Simulation summary

| formula | symmetry | system | functional | remark | result |
|---|---|---|---|---|---|
| ordered In0.5Ga0.5N | P-4m2 | - | HSE06 | - | ΔH_f -0.19 eV per atom |
| AlScO3 perovskite | - | Ni at an interstitial site | the study of a defect (r2SCAN, against HSE06's band edges) | - | defect formation energy for a midgap Fermi level, minimized over the allowed atomic chemical potentials 5.57 eV; formation energy of interstitial Ni at mid-gap, referenced to elemental Ni 5.57 eV |
| (11-20)-oriented InZnAsSe surface | R3m | - | r2SCAN+rVV10 | - | surface energy γ 0.57 J/m2 |
| Bi10Pb13Te15 | Cm | - | r2SCAN+rVV10 | - | ΔH_f -0.34 eV per atom |
| Fe10BaGe5 | P4/m | - | r2SCAN | - | bulk modulus 102 GPa |
| (11-23)-oriented OsReNb3 surface | R-3m | - | r2SCAN | - | work function φ 4.08 eV |
| Sc3TaC3 | I4132 | - | r2SCAN+rVV10 | - | volume per atom 13.8 Å³/atom |
| ordered Hf0.25Zr0.75O2 | P-1 | - | r2SCAN | - | volumetric mass density 6.84 g/cm3; energy relative to competing phases 0 meV atom⁻¹; atomisation energy per atom 7.60 eV per atom |
| AcRhSi3 | I4mm | (100) surface | r2SCAN | - | surface energy γ 1.14 J/m2 |
| (112)-oriented Pt8Na surface | C2/m | - | r2SCAN | - | surface energy γ 1.44 J/m2 |
| ZnS | P6_3/mmc | - | r2SCAN | - | magnetic moment 0.00 Bohr magnetons per atom |
| Sn4LaSr5O14 | Cm | - | r2SCAN+rVV10 | - | shear modulus 59 GPa; E 155 GPa |
| PdBaLi | P4/nmm | - | r2SCAN | - | magnetic moment 0.00 Bohr magnetons per atom |
| MgBi2O4 | P4_2/mbc | - | HSE06 | - | ΔH_f -1.59 eV per atom |
| (111)-oriented Ga2ZnHf surface | P4/mmm | slab: large | RPBE | - | DFT (RPBE) adsorption energy for H* -0.23 eV |
| ordered Cs0.5Rb0.5CO2 | Pmc2_1 | - | r2SCAN+rVV10 | - | E_ST(h⁺) 1.23 eV; energy of the self-trapped hole level above the valence band maximum 3.11 eV |
| LaGdUO6 | C2/m | - | a search for hops corrected in HSE06 (with a learned potential, which alone relaxed some or all structures) | here with no correction for the supercell's size | HSE06 hybrid-functional diffusion barrier of oxygen vacancies along the easiest route 0.11 eV |
| Hf12Ti35P | Amm2 | - | r2SCAN | - | magnetic moment 0.00 Bohr magnetons per atom |
| WPdO4 | C2/c | - | r2SCAN+U | - | volumetric mass density 5.95 g/cm3; energy relative to competing phases 149 meV atom⁻¹ |
| Ti2ScZn6O4N5 | Cmc2_1 | - | HSE06 | - | magnetic moment 0.00 Bohr magnetons per atom |
| TiCoP | Pnma | (112) surface, no spin | r2SCAN | - | work function φ 4.27 eV |
| Ge2ON2 | Cmc2_1 | - | G0W0 with the Bethe-Salpeter equation (from r2SCAN) | - | lowest direct exciton energy (G0W0+BSE) 4.95 eV; calculated E_b of the optical-gap exciton 0.33 eV |
| Ga2Sc | Imma | - | r2SCAN | - | bulk modulus 90 GPa |
| SrMgSbF | P4/nmm | - | r2SCAN | - | magnetic moment 0.00 Bohr magnetons per atom |
| Mg22SnTe24 | Amm2 | - | r2SCAN+rVV10 | - | magnetic moment 0.00 Bohr magnetons per atom |
| Ta6BCN | P312 | - | r2SCAN | - | ΔH_f -0.76 eV per atom |
| AgBe2AlO4 | P-3m1 | - | HSE06 | - | calculated direct band gap 4.01 eV; calculated E_g (with SOC) 3.48 eV; volumetric mass density 5.09 g/cm3; energy relative to competing phases 22 meV atom⁻¹ |
| AuBe5-type Cu5Zr | - | - | r2SCAN | - | bulk modulus 156 GPa |
| HoCuIn | P-62m | - | r2SCAN | 4f moments left out | magnetic moment 0.00 Bohr magnetons per atom |
| Ce6SrO12 | R-3 | - | r2SCAN | - | largest site-resolved magnetic moment 0.33 μB; spontaneous magnetization 0.08 T; modulus of the electron spin polarization P(E_F) 100 %; min(E_non-FM) − E_FM 5 meV per magnetic atom |
| WNiP6 | C2/m | - | r2SCAN | - | bulk modulus 120 GPa |
| LiCuSiS3 | P21 | (100) surface, against: water | HSE06, as a correction to r2SCAN+rVV10 | - | HSE06-calculated ionization energy (IE) 5.80 eV; depth of the HSE06 conduction band minimum below the vacuum level 2.71 eV |